Calculated properties

formula & space group & case & method & remark & result \\
\hline
monoclinic HfO$_{2}$ & - & pair made of Hf-site Mg and Hf-site Sn (Mg$_{\mathrm{Hf}}$–Sn$_{\mathrm{Hf}}$), in its lowest form at each charge & r2SCAN meta-GGA & the pair may not be bound; its two charges lie on unlike sites or axes; not checked against measurements & charge-state transition level (2-/4-) referenced to the VBM 4.09 eV; pressure coefficient of the (-2/-4) transition level relative to the valence band maximum 53 meV/GPa; pressure coefficient of the (-2/-4) transition level relative to the conduction band, as depth below the CBM -48 meV/GPa \\
rutile TiO$_{2}$ & P4$_{2}$/mnm, No. 136 & Ti monovacancy (V$_{\mathrm{Ti}}$), net spin 2 μB at charge 0 and 1 μB at charge -1 & r2SCAN meta-GGA & one charge is never the lowest (negative U); depends on the cell's size; this method missed its lab check & acceptor ionization energy (0/1-) 0.65 eV; charge-state transition level (0/1-) under the CBM 1.57 eV \\